DFT results

crystal  space group  system  measured  theory  result
NiOsSb6  C2/m  (010) surface, no spin  -  r2SCAN+rVV10  surface energy σ 1.03 J/m2
CdGaSbTe  Pmn21  -  -  r2SCAN meta-GGA  bulk elastic modulus 45 GPa
B2 RhGa  Pm-3m  -  -  r2SCAN+rVV10  shear modulus 81 GPa; Young's modulus 216 GPa
trigonal hafnium titanium nitride (Hf₂Ti₃N₄)  P3̄m1, no. 164  As interstitial  -  r2SCAN meta-GGA  E_b of one added As atom -1.35 eV; volume change on inserting one As atom 19.1 Å3; net cell magnetic moment change ΔM for one added As atom 0.00 μ_B
triclinic LaBN₂  P1̄, no. 2  -  -  r2SCAN+rVV10  net spin moment 0.00 μB/atom
Cd3In2Se6  R3  -  -  r2SCAN+rVV10  ρ 5.45 g/cm^3; energy relative to the most stable decomposition products 21 meV atom⁻¹; cohesive energy 3.00 eV atom⁻¹
rhombohedral potassium gadolinium telluride (KGdTe₂)  R3̄m, no. 166  -  -  r2SCAN+rVV10  heat of formation -1.64 eV atom⁻¹
LaPtIn  P-62m  (11-21) surface, another cut  -  r2SCAN meta-GGA  surface energy σ 1.06 J/m2
orthorhombic Mg₃Rh₃Ga intermetallic  Cmmm, no. 65  -  -  DFT-LDA  heat of formation -0.54 eV atom⁻¹
orthorhombic yttrium osmium carbide (Y₂OsC₂)  Pnma, no. 62  -  -  r2SCAN+rVV10  net spin moment 0.00 μB/atom
monoclinic Li₅AlSi₂O₈  C2, no. 5  -  -  r2SCAN+rVV10  net spin moment 0.00 μB/atom
Ti2CO  R-3m  -  -  r2SCAN meta-GGA  shear modulus 147 GPa; Young's modulus 366 GPa
inverse spinel Zn₂SnO₄  Imma, no. 74  -  Zn2SnO4 (spinel, Fd-3m): density 6.393 g/cm³ (X-ray density)  r2SCANh  computed minimum direct energy gap 2.57 eV; ρ 6.47 g/cm^3; energy relative to the most stable decomposition products 19 meV atom⁻¹
orthorhombic palladium boride (Pd₃B)  Pnma, no. 62  -  -  r2SCAN meta-GGA  shear modulus 56 GPa; Young's modulus 153 GPa
monoclinic barium copper cadmium sulfide (Ba₂Cu₂Cd₂S₅)  C2/m, no. 12  -  -  r2SCAN+rVV10  bulk elastic modulus 53 GPa
BaMo2TeO9  P21  -  -  r2SCAN+rVV10  heat of formation -2.22 eV atom⁻¹